Calculated properties

With HSE06, we obtain for the complex formed by In incorporated on the Ga sublattice and Be incorporated on the Ga sublattice (InGa–BeGa) in wurtzite gallium nitride (space group P6<sub>3</sub>mc, hexagonal) (charge 0, spin 1/2, about C1 symmetry, nucleus: In with 4 N at 2.10 to 2.12 Å, part of the defect, 3.82 Å from the atom with the most spin) (remark: the sign means little, as η is near 1) an indium-115 quadrupole coupling constant eQV_zz/h of -63.2 MHz and an electric field gradient asymmetry parameter of 0.92. Calculations on Be on In's site in bixbyite In2O3 (space group Ia-3) (charge +1, spin 1, on the In site with 6 O at a mean 2.19 Å, about C1 symmetry, nucleus: In with 6 O at 2.14 to 2.32 Å, 2.14 Å from the atom with the most spin) with r2SCAN on HSE06 geometries (remark: a lower, rearranged state exists; the sign means little, as η is near 1) yield an indium-115 quadrupole coupling constant eQV_zz/h of 60.0 MHz. With PBEsol on HSE06 geometries, we obtain for W on In's site in InGaZnO4 (space group P2/m) (Ga and Zn ordered in rows, charge +2, spin 1/2, on the In site with 6 O at a mean 2.19 Å, about Ci symmetry, nucleus: In with 6 O at 2.13 to 2.30 Å, 3.34 Å from the atom with the most spin, mean of 2 alike) (remark: sensitive to the k-mesh) an indium-115 quadrupole coupling constant eQV_zz/h of 148 MHz and a spin density integrated over the atom's Voronoi cell of 0.005 electrons. Calculations on the complex formed by In incorporated on the Ga sublattice and Fe incorporated on the Ga sublattice (InGa–FeGa) in monoclinic gallium oxide (charge 0, spin 5/2, on the Ga site with 6 O at a mean 2.00 Å and the Ga site with 6 O at a mean 2.00 Å, about C1 symmetry, nucleus: In with 6 O at 2.08 to 2.19 Å, part of the defect, 3.1 Å from the atom with the most spin) with r2SCAN on HSE06 geometries yield an indium-115 quadrupole coupling constant eQV_zz/h of 97.6 MHz and a spin density integrated over the atom's Voronoi cell of 0.003 electrons. With HSE06, we obtain for the complex formed by Sb incorporated on the Sn sublattice and In incorporated on the Sn sublattice (SbSn–InSn) in rutile tin dioxide (charge +1, spin 1/2, about Cs symmetry, nucleus: In with 6 O at 2.10 to 2.28 Å, part of the defect, 2.28 Å from the atom with the most spin) an indium-115 quadrupole coupling constant eQV_zz/h of 215 MHz, an electric field gradient asymmetry parameter of 0.14, a spin density integrated over the atom's Voronoi cell of -0.004 electrons, a net s-electron spin within the atom's projector augmented-wave sphere of -0.002 electrons, a spin-up minus spin-down p occupation in the atom's PAW sphere of -0.004 electrons and a N<sub>d</sub>↑ − N<sub>d</sub>↓ in the atom's PAW sphere of -0.001 electrons.